Calculated properties

the gas-phase dissociative electron attachment e⁻ + C5F12 → n-C4F9 + CF3⁻, parent molecule: perfluoropentane / B2GP-PLYP-D3(BJ)//ωB97X-D3(BJ) (remark: not checked against measurements) / thermodynamic energy threshold E_thr at 0 K 2.07 eV
bare Mo(110), reaction Hf(NMe2)4 → C8H23HfN4* + H* (by C-H scission; Hf(NMe2)4 = tetrakis(dimethylamido)hafnium) at a full inhibitor layer of aniline (bound by aniline → C6H6N* + ½ H2; 2.6 per nm²), 1.54 nm² cell / r²SCAN+rVV10 / transition-state C–H distance (reacting atoms) 2.07 Å / transition-state H–Mo distance (reacting atoms) 1.89 Å / transition-state C–Mo distance (reacting atoms) 3.93 Å
gaseous GaH2(OiPr), name: dihydrido(isopropoxo)gallium / binary-encounter-Bethe (BEB) theory on Hartree-Fock orbitals with an ωB97M-V threshold (remark: not checked against measurements) / total ionisation cross section σ_ion for 10 eV electrons 0.0116 Å² / total ionisation cross section σ_ion for 12 eV electrons 0.253 Å² / total ionisation cross section σ_ion for 15 eV electrons 1.31 Å² / total ionisation cross section σ_ion for 20 eV electrons 4.12 Å² / total ionisation cross section σ_ion for 30 eV electrons 8.34 Å² / total ionisation cross section σ_ion for 50 eV electrons 12.0 Å²
amorphous InGaZnO4, Zn atom (bonded to 4 O; 3.77 Å from the defect) at an O vacancy holding one H (charge -1; as H on metal; the missing O was bonded to 1 In, 1 Ga and 1 Zn; nearest metals Ga at 1.8 Å, Zn at 2.1 Å, In at 2.6 Å, Zn at 2.7 Å and Zn at 3.3 Å) / r2SCAN meta-GGA (remark: not checked against measurements; a learned potential made the glass; it may ionize in a larger cell; metals trap two of the electrons, and in HSE06 such forms are almost never as stable as charge +1; includes a lasting rearrangement of the glass; without the cell's charged background, about 0.2 eV higher per unit of positive charge; with the core hole its sign may differ) / initial-state ΔBE(Zn 1s) vs. the Zn mean in the defect-free film -0.24 eV / initial-state contribution to the Zn 1s binding energy shift, referenced to the same atom with no defect present -0.04 eV
tantalum (space group No. 229), jump of one host Ta atom into a neighboring Ta vacancy, 2.86 Å jump with fractional vector 0.5, 0.5, 0.5 / RPBE + a wind-force scattering model (remark: the same calculation in r2SCAN missed its lab check; its sign is often wrong in transition metals) / electromigration wind-force coefficient K, Z*_wind × ρ, with j parallel to the jump vector (negative = force in the direction of electron flow) 100 μΩ·cm
an O vacancy with added N near the interface of amorphous Al2O3 on amorphous InGaZnO4, 0.6 Å into the amorphous Al2O3 from interface 1 / HISS (remark: one site in one model; a lower structure may be missing; includes a wider rearrangement of the stack; not checked against measurements) / DFT reaction energy of passivation against N2 molecules, E_F at mid-gap in amorphous InGaZnO4 (negative values exothermic) 3.52 eV / passivation reaction energy at the midgap Fermi level of amorphous InGaZnO4, NH3 consumed and 3/2 H2 formed (negative if exothermic) 4.75 eV
interstitial O in amorphous In-Ga-Zn oxide (In:Ga:Zn = 1:1:4), charge -2, as an oxide ion, with O bonded to Zn at 1.91 Å, Zn at 1.97 Å, Zn at 2.08 Å, Zn at 2.23 Å / r2SCAN meta-GGA (remark: a learned potential made the glass) / ω_max of the defect (harmonic, host fixed) 510 cm-1 / Bader charge of that O -1.25 e
bare W(110) versus methylated amorphous SiO2 (a model of SiOCH), with 2.8 Si-CH3 and 1.4 OH per nm², initial uptake of tricarbonyl(2,3-dimethylbutadiene)ruthenium with no inhibitor, precursor at 10 Pa / transition-state theory on optB88-vdW//r²SCAN+rVV10 (no better than guessing on published processes) (remark: r2SCAN+rVV10 missed its lab check on sticking probabilities; first steps on ideal surfaces, not a film's selectivity; one patch of a glass that a learned potential made; the limits are for a further step that takes 1 s or no time; the slab may have a lower form; this approach missed its lab check on selectivity; uptake on SiOCH may be too low; uptake on W(110) may be too high) / lower limit of log10 of the uptake-rate ratio W(110)/SiOCH at 250 °C 9.7 / lower limit of log10 of the uptake-rate ratio W(110)/SiOCH at 350 °C 9.2 / orders of magnitude by which uptake on W(110) is faster than on SiOCH at 250 °C, upper limit 11.5 / orders of magnitude by which uptake on W(110) is faster than on SiOCH at 350 °C, upper limit 11.7
iridium (space group No. 225), in biaxial tension in (111), equal strains in the plane, free along its normal / r2SCAN meta-GGA / relative volume change at 0.8% biaxial strain 1.2 % / relative volume change at 2% biaxial strain 3.0 % / relative volume change at 4% biaxial strain 6.0 % / relative volume change at 6% biaxial strain 9.0 %
oxidative attack of aqueous H2O2 on the Si–Ge bond of the Si(OSiH3)(GeH3)2-GeH3 cluster used to model SiGe below its native oxide, 3 further explicit waters, etchant at 1 mol/L, multistep oxidation / r²SCAN-D4/SMD//B3LYP-D4 (remark: this method missed its lab check; the change with temperature is unreliable; ωB97M-V's barriers for Ge and SiGe are far above those from measured etch rates) / log10 of the reaction rate per bond in 1/s from the Eyring equation at 80 °C with 1 M etchant 0.6
hydroxylated (-111) surface of monoclinic HfO2 with 2.3 terminal and 2.3 bridging OH groups per nm², surface Hf atom (bonded to 6 O, and to Br of the adsorbate; 1.9 Å below the adsorbate-free surface's top heavy atom) beside the adsorbed product of the step O-HfBr3* + H2O → O-HfBr2(OH)* + HBr (earlier: HfBr4 binds at O-H and loses Br as HBr), coverage 0.76 per nm² / r²SCAN ΔSCF on r²SCAN+rVV10 geometries (remark: its lab check passed, but had no case like this; the product may have lower forms; less sure for a transition metal in a compound) / Hf 4f7/2 binding energy shift relative to the substrate peak 0.15 eV / initial-state term of ΔE_B(Hf 4f7/2) relative to the substrate line 0.15 eV / final-state component of the Hf 4f7/2 CLS (referenced to the substrate line) 0.00 eV
isolated neutral Ge–Rb atom pair, lowest electronic state found, head-on collision, by centre-of-mass energy / scalar-relativistic MP2 (remark: not checked against measurements) / minimum approach distance at an energy of 1000 eV 0.612 Å / minimum approach distance at an energy of 3000 eV 0.4268 Å
interstitial H in amorphous In-Ga oxide (In:Ga = 3:1), charge -1, as a hydroxyl whose O is bonded to In at 2.15 Å, In at 2.27 Å, with the next O 2.02 Å from H / r2SCAN meta-GGA (remark: a learned potential made the glass; this method's wavenumbers just missed their lab check) / ν_O-H (harmonic) 3701 cm-1 / O–H distance 0.967 Å / Q_B(H) 0.56 e
2H-WS2 (space group P63/mmc) doped with 2.3×10²¹ cm⁻³ vanadium occupying 12.5% of the tungsten sites, bulk layered crystal, periodic array of neutral dopants, at the undoped r2SCAN+rVV10 lattice, no spin-orbit coupling / r²SCAN on r²SCAN+rVV10 geometries (remark: not checked against measurements) / energy shift on doping of the lowest component of the split valence band maximum in the minority-spin channel -0.865 eV / minority-spin spectral weight of the lowest VBM sublevel 8 % / ΔE_VBM (doped − undoped, 2nd-lowest sublevel, minority spin) 0.259 eV / spectral weight of the second-lowest VBM-derived level (minority spin) 91 %
hydroxylated monoclinic ZrO2(-111), with 4.5 bridging OH per nm², carrying the product of O-H* + Ru(tmm)(CO)3 → O-Ru(CO)3(tmm·H)*, reaction Ru(CO)3(tmm·H)* + H2 → Ru(CO)2(tmm·H)(H2)* + CO, 1.33 nm² cell / rev-vdW-DF2//r²SCAN+rVV10 (remark: not checked against measurements) / ΔE, separated reactants → adsorbed products 0.68 eV / overall energy change of reaction from isolated reactants to isolated products 1.07 eV / desorption energy of the gaseous by-product 0.39 eV
wurtzite zinc oxide, C_O, charge 0, spin 1, about C1 symmetry, nucleus: Zn with 3 O at 1.96 to 2.01 Å and 1 C at 2.01 Å, 2.01 Å from the atom with the most spin / DD-PBE0 on HSE06 geometries (remark: the isotropic part lacks core polarization) / a_iso(⁶⁷Zn) 22.9 MHz / b(⁶⁷Zn) (hyperfine convention A∥ = a + 2b) 4.94 MHz
eta2-CuAl / HSE06 hybrid DFT (remark: not checked against measurements) / A_FS (sum of spin-up and spin-down) 25.0 Å⁻² / mean Fermi velocity v_F 13.5 ×10⁵ m/s / DOS at E_F 0.166 states/(eV atom)
hafnon (hafnium silicate), V_Hf, charge -1, spin 1/2, about C1 symmetry, nucleus: Si with 4 O at 1.61 to 1.69 Å, 1.69 Å from the atom with the most spin / PBEsol on HSE06 geometries (remark: this charge is never the stable one) / integrated spin magnetization in the atom's Voronoi volume -0.004 electrons
the gas-phase dissociation CoCl(CO) → CoCl + CO / CCSD(T)//ωB97X-D3(BJ) (remark: not checked against measurements; spin-contaminated) / D_0 2.02 eV
C atom in an interstitial site of the asymmetric 70° (10 -6 -4 1)/(8 -6 -2 -9) GB in hcp Ru, site ranked 89 of 94 from the most stable by a learned potential, 0.99 solute atoms per nm² / LAK + Landauer transport (remark: the same calculation in r2SCAN missed its lab check on pure metals' clean boundaries) / solute-induced increase in specific grain boundary resistance 0.085 fΩ m² / AR 0.850 fΩ m² / mean probability of electron backscattering into the (10 -6 -4 1) grain for incidence from that grain 54.6 % / mean probability of electron backscattering into the (8 -6 -2 -9) grain for incidence from that grain 60.0 % / conductance per area from the Landauer formula 0.6742 ×10¹⁵ S/m²
Se-substituted GaAs (F-43m, 1.56% Se occupancy on the As site, 3.4×10²⁰ cm⁻³), periodic array of neutral dopants, at the undoped r2SCAN lattice, no spin-orbit coupling / TASK on r²SCAN geometries (remark: not checked against measurements) / E_F − E_C (rigid-band approximation, undoped host at the same electron concentration) 0.539 eV / density of states at the Fermi energy for a rigid-band model of the pristine host with equal electron density 2.5e+21 per eV per cm³
α-cristobalite SiO2(101) with 4.9 single silanols per nm², surface O atom (bonded to H and Si, and to Ga of the adsorbate; donating an H bond to O; level with the adsorbate-free surface's top heavy atom) beside intact adsorbed GaEt3, coverage 0.61 per nm² / r²SCAN+rVV10 / d_O-H 0.97 Å / d_O-Si 1.64 Å / bond length between surface O and adsorbate Ga 2.21 Å / H···O distance of the donated hydrogen bond 2.19 Å
(3-aminopropyl)triethoxysilane adsorbed on bare Cu(111), coverage 0.67 per nm², intact / vdW-DF2 / minimum N-Cu distance between adsorbate N and surface Cu 2.23 Å
free-standing β-Ga2O3 (001) slab (C2/m phase) with 6 cation layers, indexed on a 12.2 × 3.0 × 5.8 Å cell, 2×1 cell, with 1 NH3 taken up on each face per 37 Å² cell / r²SCAN+rVV10 (remark: not checked against measurements) / mean bond length in cation plane 1 from each surface, averaged over both sides 1.956 Å / mean bond length in cation plane 2 from each surface, averaged over both sides 1.930 Å / mean bond length in cation plane 3 from each surface, averaged over both sides 1.930 Å
pristine NiSi(010) in the Pnma setting with b as the smallest lattice parameter, surface Ni atom (bonded to 6 Si, and to Co of the adsorbate; 1.4 Å below the adsorbate-free surface's top heavy atom) beside intact adsorbed CoCp(CO)2, coverage 0.89 per nm² / PBEsol ΔSCF on r²SCAN+rVV10 geometries (remark: its lab check passed, but had no case like this; the thin slab distorts; the surface is metastable, as it has a lower form; partly dissociated, with a bond stretched by over 18%; its calibration, in a metal, may not carry over; a bond of the surface opens) / E_B(Ni 2p3/2) (E_F = 0, calibrated to one experimental line) 853.40 eV
a-InGaO (In:Ga = 1:1), In atom (with a share of the trapped electrons; neighbours O at 2.08, 2.14 and 2.16 Å; nearest metal In at 2.73 Å; 2.53 Å from the defect) at interstitial H (charge -1; as a hydroxyl; nearest metals Ga at 2.3 Å, In at 2.5 Å, In at 2.8 Å, In at 3.1 Å and In at 3.4 Å) / LAK on r²SCAN geometries (remark: such values missed their lab check, which had only other elements; a learned potential made the glass; metals trap two of the electrons, and in HSE06 such forms are almost never as stable as charge +1; includes a lasting rearrangement of the glass) / quadrupole coupling constant C_Q of ¹¹⁵In -449 MHz / electric-field-gradient (EFG) asymmetry η 0.11
H_i near the interfaces of the HfO2/SiO2/Si(001) stack, 1.0 Å into the Si from interface 1, the upper (001) face of Si against SiO2, bonded to 2 Si at charge +1, bonded to 1 Si at charge -1 / HSE06 hybrid DFT (remark: one site in one model; this method missed its lab check) / isotropic Si-29 hyperfine coupling constant of the atom with the largest spin density, charge state 0 -101.6 MHz
one Fe atom on free-standing pristine monolayer 1T-HfSe2, where it lands, in a periodic sheet of 48 atoms / HSE06+rVV10 on r²SCAN+rVV10 geometries / E_HOMO − E_vac (atom side) -5.52 eV / bottom empty electronic level, measured from the vacuum level on the side where the atom sits -4.64 eV
bulk ZrF4 (space group C2/c), etch reaction ZrF4(s) + HBr(g) → ZrF3Br(g) + HF(g) / ωB97M-V//r²SCAN+rVV10 (remark: only r2SCAN+rVV10 has a lab check's verdict) / overall energy of reaction per atom etched 2.83 eV
short-circuited thin-film capacitor of (001)-oriented P4mm BaTiO3 contacted by the RuO2 planes of two SrRuO3(001) electrodes, 17 cation planes thick, ending in BaO, cubic perovskite SrRuO3 strained to fit the film, abrupt single-domain model, with Ca in place of all the outermost cations at its top interface, polarized toward the top interface, at the interface that the polarization points away from / r²SCAN+rVV10 (remark: not checked against measurements) / interface distance d from the film's terminal cations to the electrode's first atomic layer 2.07 Å / buckling of the first electrode layer 0.09 Å / total Bader charge in the interface-side half of the electrode slab -1.11 e/nm² / average atoms-in-molecules (AIM) charge q(O) of the film's outermost oxygen -1.17 e / maximum protrusion of film oxygen beyond the film's outermost cations 0.04 Å
Me2AlCl on bare Au(111), coverage 0.86 per nm², intact / r²SCAN+rVV10 (remark: this method missed its lab check; the real surface's reconstruction is left out; counts from the monomer, though the vapour can be largely dimers) / adsorption energy E_ads (negative = exothermic) -1.09 eV
fluorine substituting for oxygen in amorphous In2O3, at an O site originally bonded to In at 2.17 Å, In at 2.18 Å, In at 2.29 Å, In at 2.37 Å, Fermi level at the conduction band minimum, against ½F2 and ½O2 / HISS (remark: a learned potential made the glass; not checked against measurements; one site in one model) / formation energy in charge state +1 -2.04 eV / formation energy in charge state -1 0.57 eV